Computed values

Q: What does r2SCAN+rVV10 shifted to the HSE06 gap give for PaTlKCl6 in P-31c?
A: The long-wavelength index of refraction is 1.67, the ε∞ is 2.80, the n at 589 nm is 1.70, the birefringence Δn at long wavelengths is 0.027, the birefringence at 589 nm is 0.028 and the Abbe no. is 41.

Task: estimate the r2SCAN+U result for CrSrKF6 in P-31c.
Answer: K 3p orbital occupancy per atom 6.0, occupied K 3p band center relative to the valence band maximum -11.18 eV, Cr 3d orbital occupancy per atom 3.9, occupied Cr 3d band center relative to the valence band maximum -1.95 eV, F 2p orbital occupancy per atom 5.7 and occupied F 2p band center relative to the valence band maximum -3.38 eV

Task: estimate the r2SCAN result for SnMg3N in Pm-3m.
Answer: absorption cross section per particle volume (C_abs/V) for a small sphere immersed in water, 400 to 700 nm 18 μm²/μm³ and absorption cross section per particle volume (C_abs/V) for a small sphere immersed in water, 700 to 1350 nm 15 μm²/μm³

Q: What does r2SCAN+U give for IrFeLi4O6 in C2?
A: The mean atomic volume is 9.0 A^3/atom.

Q: What does r2SCAN+rVV10 give for Bi2Mn2Ca in P-3m1?
A: The effective mass of electrons in the (001) plane is 0.75 m0 and the effective mass of electrons along the crystallographic c axis is 2.1 m0.

Q: What does r2SCAN give for Eu2PdSi3 in P6/mmm?
A: The first-neighbor distance r(Si–Si) is 2.36 Å, the first-neighbor distance r(Pd–Si) is 2.42 Å, the first-neighbor distance r(Eu–Si) is 3.20 Å and the first-neighbor distance r(Eu–Pd) is 3.22 Å.

Q: What does r2SCAN give for VTiLa2N5 in Cmc2_1?
A: The hole effective mass along [001] is 0.72 m0, the hole effective mass along [100] is 1.1 m0 and the mh* along b is 1.2 m0.

Q: What does r2SCAN+rVV10 give for RbCs2Sb2Cl9 in P-3m1?
A: The calculated spin-orbit-corrected direct band-gap energy is 2.33 eV.